DFT results

* ScHfIrCo (F-43m), +2% (110) biaxial strain, out-of-plane dimension fixed: MACE-MPA-0 (machine-learned potential) strain-induced change in total energy 14.04 meV per atom, half-trace of the in-plane stress tensor (compression negative) 6.521 GPa
* Y2CuZn4Ga3 (P-4m2), -1% biaxial strain in the (100) plane: r²SCAN strain-induced change in total energy 2.153 meV per atom, half-trace of the in-plane stress tensor (compression negative) -1.946 GPa
* Rb<sub>2</sub>Sn<sub>2</sub>O<sub>3</sub> (R-3m), [1-100]–[0001] shear strain: +3.6%: optB88-vdW strain-induced change in total energy 1.352 meV per atom, shear stress component 0.479 GPa
* HgCdSeTe (P3m1), uniaxially strained by +2.4% along [1-100]: PET-MAD-S 1.6 (machine-learned potential) strain-induced change in total energy 1.806 meV per atom, uniaxial stress (tension positive) 0.832 GPa
* MgZn<sub>2</sub>O<sub>3</sub> (I-4m2), +2% (110) biaxial strain, out-of-plane dimension fixed: r²SCAN strain-induced change in total energy 8.182 meV per atom, half-trace of the in-plane stress tensor (compression negative) 5.511 GPa
* LaMoN<sub>3</sub> (P2<sub>1</sub>/m), (001) in-plane biaxial strain of +1%: GGA-PBEsol strain-induced change in total energy 1.928 meV per atom, half-trace of the in-plane stress tensor (compression negative) 1.947 GPa
* β-tridymite SiO<sub>2</sub>, [1-100]–[0001] shear strain: +2.4%: Vashishta (force field) strain-induced change in total energy 0.632 meV per atom, shear stress component 0.493 GPa
* Rb<sub>2</sub>Cu<sub>2</sub>TiS<sub>4</sub> (P4<sub>2</sub>/mcm), (001) in-plane biaxial strain of +0.5%: PET-OMat-S (machine-learned potential) strain-induced change in total energy 0.291 meV per atom, half-trace of the in-plane stress tensor (compression negative) 0.392 GPa
* Ag8Li (P-3m1), -2.25% uniaxial strain along [0001]: GGA-PBEsol (remark: doubtful) strain-induced change in total energy 3.555 meV per atom
* Mg6GeO8 (Fm-3m), +1.6% biaxial strain in the (001) plane: GGA-PBEsol strain-induced change in total energy 4.104 meV per atom, half-trace of the in-plane stress tensor (compression negative) 4.222 GPa
* WMo<sub>6</sub> (C2/m), (001) in-plane biaxial strain of -0.8%: PET-OMat-S (machine-learned potential) strain-induced change in total energy 2.475 meV per atom, half-trace of the in-plane stress tensor (compression negative) -3.157 GPa
* NaAgCdSeS (P3m1), +1.5% uniaxial strain along [1-100]: GGA-PBEsol strain-induced change in total energy 0.624 meV per atom, uniaxial stress (tension positive) 0.710 GPa
* TiZr<sub>2</sub>S<sub>5</sub>Se (Cm), -2.25% (001) biaxial strain, out-of-plane dimension fixed: PET-OMAD-S+D3(BJ) (machine-learned potential) strain-induced change in total energy 7.850 meV per atom, half-trace of the in-plane stress tensor (compression negative) -3.033 GPa
* orpiment (As<sub>2</sub>S<sub>3</sub>) (P2<sub>1</sub>/c), uniaxially strained by -2.4% along [001]: MACE-MPA-0+D3(BJ) (machine-learned potential) strain-induced change in total energy 3.458 meV per atom, uniaxial stress (tension positive) -2.018 GPa
* CdZn<sub>4</sub>Se<sub>3</sub>Te<sub>2</sub> (Cm), +1.6% (001) biaxial strain, out-of-plane dimension fixed: Stillinger-Weber (force field) strain-induced change in total energy 6.330 meV per atom, half-trace of the in-plane stress tensor (compression negative) 2.344 GPa
* MgPd<sub>3</sub>Cu<sub>2</sub> (P-3m1), (10-10) in-plane biaxial strain of +3%: r²SCAN strain-induced change in total energy 16.30 meV per atom, half-trace of the in-plane stress tensor (compression negative) 5.999 GPa
* Ag<sub>5</sub>Cu<sub>3</sub> (I4mm), uniaxially strained by -2% along [100]: EAM (force field) strain-induced change in total energy 1.174 meV per atom, uniaxial stress (tension positive) -1.195 GPa
* Ba<sub>2</sub>HfSTe<sub>2</sub>Se (Immm), (010) in-plane biaxial strain of +1.6%: r²SCAN strain-induced change in total energy 4.793 meV per atom, half-trace of the in-plane stress tensor (compression negative) 1.481 GPa
* YGe<sub>2</sub>TaO<sub>8</sub> (I-4m2), uniaxially strained by +1.5% along [001]: GGA-PBEsol strain-induced change in total energy 2.969 meV per atom, uniaxial stress (tension positive) 5.390 GPa
* CdI2-type SiS<sub>2</sub>, [0001]–[11-20] shear strain: +4.5%: rev-vdW-DF2 strain-induced change in total energy 1.258 meV per atom, shear stress component 0.487 GPa
* Cd<sub>4</sub>Pd<sub>2</sub>GaAl (P-6m2), (0001) in-plane biaxial strain of -2.4%: GGA-PBEsol (remark: doubtful) strain-induced change in total energy 14.11 meV per atom
* Heusler Co<sub>2</sub>FeSi, [001]–[110] shear strain: +1.8%: MACE-MPA-0 (machine-learned potential) strain-induced change in total energy 1.699 meV per atom, shear stress component 2.733 GPa
* Li<sub>4</sub>HF<sub>3</sub> (Pm-3m), uniaxially strained by +1.5% along [111]: PET-MAD-S 1.6+D3(BJ) (machine-learned potential) strain-induced change in total energy 0.794 meV per atom, uniaxial stress (tension positive) 2.156 GPa
* ordered In<sub>0.5</sub>Ga<sub>0.5</sub>N (R3m), [11-20]–[1-100] shear strain: +3.6%: r²SCAN strain-induced change in total energy 4.581 meV per atom, shear stress component 3.051 GPa